Computed values

Compound, Space group, Functional, Remark, CaAs2–CaP2 mixing energy (P21/m endmembers as reference) [meV atom⁻¹]
monoclinic ordered CaAs1.75P0.25, No. 8, AM05, doubtful: it includes the strain energy of another functional's geometry, 5.266